Formula	Space group	Functional	Result
Ga5PAs4	I-4	r2SCAN+SOC	mean electron mass 0.07 electron masses
Ca4Au4As3P	#8	PET-OMat-S+D3(BJ) (machine-learned potential)	transverse speed of sound in a polycrystal 2.120 km/s; elastic Debye temperature 254.0 K